Simulation summary

Experimentally, SnO2 (P42/mnm) has an electron affinity of 4.8 eV.
Task: estimate the r2SCAN+D3(BJ) result for an ultrathin sheet of tin dioxide (P-3m1, No. 164) (2L).
Answer: electron affinity 5.64 eV